Task: estimate the DFT (r2SCAN) result for Au3CuSn3 (R-3).
Answer: bulk modulus B0 63 GPa

Task: estimate the SevenNet-0 (machine-learned potential) result for Ca3Ag2Zn7 (R-3m).
Answer: bulk modulus B0 50 GPa

Q: What does DFT (PBEsol) give for SrLa4Ag5 (P4/mmm)?
A: The bulk modulus B0 is 51 GPa.

Task: estimate the PET-OMat-S (machine-learned potential) result for Sc2Pd3Al (P-3m1).
Answer: bulk modulus B0 120 GPa